Calculated properties

[CHGNet 0.3.0 (machine-learned potential)] TaNiPt [C2/m], (001) plane strained biaxially by +1%: volume = 14.9 Å³ per atom
[r2SCAN+rVV10] ordered NaAl₀.₂₅Ga₀.₇₅O₂ [P1] (remark: doubtful: it includes the strain energy of another functional's geometry): formation energy = -2.31 eV per atom
[GGA-PBEsol] Cd8S6TeSe [Pm]: hole mass (harmonic mean over directions) = 0.278 m_e, median energy of the optical transitions = 4.958 eV
[MACE-MPA-0 (machine-learned potential)] KBiHf₂O₆ [R3]: lowest optical phonon at the zone centre (negative if imaginary) = 66.81 cm⁻¹
[N12] PbGe₃Te₄ [R3̄m]: formation energy = -0.10 eV per atom
[r2SCAN meta-GGA] SrCu2S4 [I41/a]: reflectance at 589 nm = 49.54 %, refractive index at 589 nm = 1.843, extinction coefficient at 589 nm = 2.555, refractive index at 193 nm = 2.140, extinction coefficient at 193 nm = 1.317
[DFT-LDA] CrPd₈ [I4/mmm], ferromagnetically ordered (remark: doubtful: it includes the strain energy of another functional's geometry): formation energy = -0.02 eV per atom
[GGA-PBEsol] ZrVW [Imma]: volume = 17.1 Å³ per atom
[HSE06 hybrid DFT] Sc₅TiRu₈In₂ [P2/m]: formation energy = -0.62 eV per atom
[DFT-LDA] Fe3Cu [P63/mmc]: magnetic moment = 1.10 μB per atom
[PET-OMat-S (machine-learned potential)] Ti₄Mn₃Fe [P4/mmm], (100) plane strained biaxially by +3%: energy relative to the unstrained cell = 21.34 meV/atom, mean in-plane stress, positive in tension = 8.221 GPa
[PET-OMat-S (machine-learned potential)] ordered In₀.₇₅Al₀.₂₅P₀.₃₇₅As₀.₆₂₅ [R3m]: formation energy = -0.28 eV per atom
[HSE06 hybrid DFT] ScPtAg₂ [P4/mmm]: lowest optical phonon at the zone centre (negative if imaginary) = 76.06 cm⁻¹
[r2SCAN+rVV10] ordered Ge₀.₈Si₀.₂C [R3m], pressure: 8 GPa: density of states within about 0.2 eV of the Fermi level = 0.163 states/eV per atom
[DFT-LDA] ordered Rb₀.₅Li₀.₅HBrCl [C2], -2.4% [010] uniaxial strain: electron effective mass = 0.38 electron masses
[GGA-PBEsol] Mn₂FeAl [Fm3̄m] (remark: not the ground state): formation energy = -0.04 eV per atom
[GGA-PBEsol] CaYLi2Ga2 [P-3m1]: density of states within about 0.2 eV of the Fermi level = 0.708 states/eV per atom
[PBEsol+DMFT] D019 Fe3Ge [P63/mmc], -2.4% biaxial strain in the (0001) plane: largest lasting moment of a d shell in the paramagnet = 1.223 μB, largest instantaneous moment of a d shell = 2.058 μB, mass enhancement of the quasiparticles = 3.078
[GGA-PBEsol] Hf₂ZrN₂ [R3m], pressure: 5 GPa: calculated band gap = 0.00 eV
[MACE-MPA-0 (machine-learned potential)] SrGaP₂O₈ [C2/m]: formation energy = -2.44 eV per atom
[mBEEF] Zr₂WTe₆ [C2/m]: density of states within about 0.2 eV of the Fermi level = 0.674 states/eV per atom
[HSE12] RbMoO₃Cl [P2₁/m]: calculated band gap = 1.13 eV
[GGA-PBEsol] Ba₂Pt₂Pd₂Sb₃ [I4̄m2]: volume = 24.8 Å³ per atom
[HSE06 hybrid DFT] Cs4Ca2Cl4IBr3 [Amm2], +1% uniaxial strain along [010], other dimensions held: calculated smallest direct gap = 5.431 eV, energy relative to the unstrained cell = 0.302 meV/atom, uniaxial stress, positive in tension = 0.312 GPa
[r2SCAN meta-GGA] AuCoS₂ [P2/c] (remark: without LO-TO splitting): highest zone-center phonon = 408 cm⁻¹
[DFT-LDA] CaMnO₂ [P4/mmm] (remark: not the ground state): magnetic moment = 0.83 μB per atom
[r2SCAN meta-GGA] Mg₅Ni₆Al [Immm]: volume = 13.3 Å³ per atom
[rSCAN] CuAg [Pmma], with the lattice vectors of AgAu (remark: doubtful): mean Fermi velocity = 10.58 10⁵ m/s
[r2SCAN meta-GGA] ScAu₆Zn [Cm] (remark: doubtful: it includes the strain energy of another functional's geometry): energy relative to the P4/mmm order = 0.140 meV/atom
[vdW-DF-cx] La₅Nb₂O₁₂ [C2/m]: calculated band gap = 0.00 eV
[optB88-vdW] GaAs₅ [Cc], pressure: 4 GPa: density of states within about 0.4 eV of the Fermi level = 0.310 states/eV per atom
[MACE-MPA-0 (machine-learned potential)] Ni3AgIn2Bi [Cm] (remark: without LO-TO splitting): highest zone-center phonon = 197 cm⁻¹